Computed values

We ran harmonic transition-state theory on rev-vdW-DF2 on Ta(NH2)Cl2* + H* → Ta(NH2)Cl* + HCl* on the N-terminated ε-TaN(10-11) surface (remark: this method missed its lab check on barriers; a much lower path may exist; the saddle is mainly another motion than the bond's breaking; a reactant or product has no intact minimum) and found that its log10 of the forward rate constant in s⁻¹ (200 °C, per site at unit coverages) is -19.2, its log10 of the forward rate constant in s⁻¹ (300 °C, per site at unit coverages) is -13.3 and its log10 of the forward rate constant in s⁻¹ (400 °C, per site at unit coverages) is -9.1. When the ligand transfer F* + AlCl(CH3)2 → Cl* + AlF(CH3)2, which hands Cl to a top Zn atom (originally bonded to 5 F) on (110) ZnF2 (1.65 nm² slab cell) is calculated with rev-vdW-DF2//r2SCAN+rVV10 (remark: r2SCAN+rVV10 missed its lab check on barriers; a higher saddle may lie on the way; a lower path may exist), the activation barrier (from the adsorbed state) is 0.34 eV, the transition-state energy (relative to the separated reactants) is -1.39 eV and the reverse barrier (from the adsorbed products) is 0.06 eV. When cyclo-CCCHCHCH_ads at the Al/Ni-terminated NiAl(110) surface is calculated with rev-vdW-DF2, the net Bader charge on the adsorbate is -1.64 e, the work function change on adsorption (one adsorbate per 0.94 nm²) is -0.21 eV and the highest harmonic wavenumber of the adsorbate is 3127 cm-1. We ran optB88-vdW//r2SCAN+rVV10 on Mo(CO)6 adsorbed on a full inhibitor layer of ethanethiol (bound by EtSH + OH* → C2H5S* + H2O; 4.5 per nm²) on amorphous Al2O3 with 7.2 OH per nm² (1.11 nm² cell) (remark: not checked against measurements; one patch of a glass that a learned potential made; the slab has a lower form) and found that its molecular adsorption energy (negative if bound) is -0.60 eV. We ran r2SCAN on HSE06 geometries on a defect pair of the O self-interstitial and the O self-interstitial in monoclinic ZrO2 (charge +1, spin 1/2, about C1 symmetry, nucleus: O with 1 O at 1.36 Å and 3 Zr at 2.20 to 2.39 Å, 1.36 Å from the atom with the most spin) and found that its quadrupole coupling eQVzz/h of ¹⁷O is -15.3 MHz and its net spin on the atom (in its Voronoi cell) is 0.160 electrons. We ran PBE0-D3(BJ) on the gas-phase reaction Ni(Me-amd)2 + H2O → Ni(OH)(Me-amd) + HMe-amd (Me-amd: N,N'-dimethylacetamidinato) (remark: not checked against measurements; the saddle lies below the separated products; the products need a change of spin; the barrier from the reactants' complex may be much higher) and found that its activation enthalpy at 298 K (one step, from separated reactants) is 19.1 kJ/mol and its activation entropy at 298 K and 1 bar (one step, from separated reactants) is -144 J/(mol K). When the gas-phase ion-pair formation e⁻ + TiCl4(NH3) → TiCl3(NH3)⁺ + Cl⁻ + e⁻ is calculated with PBE0-D3(BJ)//ωB97X-D3(BJ) (remark: not checked against measurements), the thermochemical threshold energy at 0 K is 7.05 eV. We ran optB88-vdW//rev-vdW-DF2 on HCOOH* dissociation to HCOO* + H* on O/Mo(110) with 10.7 O atoms/nm² (slab cell with a surface area of 1.12 nm²) (remark: not checked against measurements; the layer rearranges into a lower form than its reference; the layer has a lower arrangement that the search missed) and found that its reaction energy (each species adsorbed separately) is -1.07 eV. When gaseous BiOF⁺ (doublet, cation of: fluorooxobismuth) is calculated with ωB97X-D3(BJ), the Bi-O distance is 2.012 Å, the Bi-F distance is 1.941 Å and the F-Bi-O angle is 92 degrees. When Zn at the (10-13)[1-210] symmetric tilt grain boundary in hcp Ru (substituting for Ru, 1.5 solute atoms per nm²) is calculated with PBEsol + Landauer transport (remark: the same calculation in r2SCAN missed its lab check on pure metals' clean boundaries; may not be converged), the specific resistance added to the clean boundary's is 0.079 fΩ m², the specific resistance is 0.399 fΩ m², the mean electron reflection probability is 41.2 % and the Landauer conductance per area is 1.031 ×10¹⁵ S/m². When a surface Si atom (bonded to 4 Ti, and to Ge of the adsorbate; 0.1 Å above the adsorbate-free surface's top heavy atom) beside reacted GeH4 (split into GeH3 (on Si and Ti) and H (on Si and Ti)) on clean C54-TiSi2(001) slab (0.64 nm⁻² coverage) is calculated with r2SCAN ΔSCF on r2SCAN+rVV10 geometries (remark: its lab check passed, but had no case like this; the thin slab distorts; the surface is metastable, as it has a lower form; other products may be lower), the core-level Si 2p3/2 binding energy (from the Fermi level, calibrated to one measured line) is 99.31 eV, the core-level Si 2p3/2 binding-energy shift (relative to the substrate's own line) is 0.34 eV, the initial-state part of the Si 2p3/2 shift (relative to the substrate's own line) is 0.44 eV and the final-state (screening) part of the Si 2p3/2 shift (relative to the substrate's own line) is -0.10 eV. When the 180-degree domain wall on (11-20) in R3c-phase LiNbO3 (Y domain wall, ε_xx = ε_yy = +3% with z along the polar axis) is calculated with LDA on r2SCAN+rVV10 geometries (remark: not checked against measurements), the wall energy is 98.6 mJ/m² and the barrier for the whole wall to move one step is 33.4 mJ/m². When the YCl2⁺ + Br dissociation pathway of isolated YCl2Br⁺ is calculated with ωB97M-V//ωB97X-D3(BJ) (remark: not checked against measurements), the dissociation energy at 0 K is 1.01 eV. When polar orthorhombic (Pca21) HfO2 with Mg on 3.12% of the cation sites and compensating vacancies on 1.56% of the O sites (stress-free, one quasi-random Hf31MgO63 cell, uniform polarization reversal with the polar and spacer layers swapping roles) is calculated with HSE06 on r2SCAN+rVV10 geometries (remark: not checked against measurements; may be too low, as this method's own top may lie elsewhere; another path to the same state is lower), the switching barrier is 58.0 meV per formula unit. We ran LDA on r2SCAN+rVV10 geometries on a wurtzite-type Al0.67Sc0.33N(0001) capacitor with Si-terminated CoSi2(111) electrodes at zero bias (8 cation planes thick, ordered alloy with zigzag chains of the rarer cation, fluorite-type CoSi2 strained to fit the film, abrupt single-domain model, polarized from bottom to top, with one N moved from the film's outermost layer into the electrode at the bottom interface, one per 83 Å², neutral cell) (remark: not checked against measurements; an electrode reconstructed) and found that its energy to move that N into the electrode is 2.73 eV. When P on O's site in beta-Ga2O3 (space group C2/m) (charge +2, spin 1/2, on the O site with 3 Ga at a mean 1.91 Å, about C1 symmetry, nucleus: Ga with 5 O at 1.92 to 2.09 Å and 1 P at 2.38 Å, 2.38 Å from the atom with the most spin) is calculated with HSE06 (remark: this charge is never the stable one; the isotropic part lacks core polarization), the isotropic ⁶⁹Ga hyperfine coupling a is 142 MHz and the axial ⁶⁹Ga hyperfine coupling b (A∥ = a + 2b) is 13.7 MHz.